crystal, theory, remark, result
crystalline Zr3AlN4 on amorphous HfO2 with 7 O/nm² between them, r2SCAN with HSE06 band edges, a learned potential made the glass; doubtful, hole Schottky barrier 3.542 eV
Cr3Ga/6H-SiC(0001) contact, r²SCAN, -, interfacial energy γ 2.35 J/m²
Ta4AlC3(0001)/BP(111)B interface, r2SCAN+rVV10 with HSE06 band edges, this method failed a lab check: a barrier's change between two metals on one substrate, electron Schottky barrier 1.07 eV; hole Schottky barrier 0.88 eV
crystalline Ru3Re/a-Al2O3 gate stack, r2SCAN with HSE06 band edges, a learned potential made the glass; doubtful, hole Schottky barrier 3.794 eV
Pt2Te3(0001)/Se(10-10) interface, r2SCAN+rVV10, -, minimum atom–atom distance between film and substrate 3.37 Å; interface dipole Δ 0.00 eV
LaAlxSc1−xO3 (x = 0.75)/NaTaO3 heterojunction grown on SrTiO3(001), a dielectric-dependent hybrid+SOC, this method failed a lab check: barrier for electrons, conduction band step from the first layer to the second layer -1.932 eV
LiGa(100)/CuRhO2(01-12) interface, r2SCAN+rVV10, -, minimum atom–atom distance between film and substrate 1.78 Å; interface dipole Δ -0.97 eV
F-43m GaN(110) on Pnma NdGaO3(001), r2SCAN+rVV10 with HSE06 band edges, 4f levels left out, valence band step from the substrate to the film 1.75 eV; conduction band step from the substrate to the film -0.92 eV